Calculated properties

We ran r2SCAN on a (10-12) slab of NiAs-type titanium arsenide (space group #194) and found that its workfunction is 4.08 eV.
When a (11-22) slab of tin telluride (SnTe5) (space group #164) is calculated with r²SCAN+rVV10, the workfunction is 4.88 eV.
When a (010) slab of Zr2Zn2In intermetallic (space group #65) is calculated with r2SCAN, the workfunction is 4.52 eV.
We ran r²SCAN+rVV10 on a (113) slab of Cu8Zn3 intermetallic (space group #12) and found that its workfunction is 4.93 eV.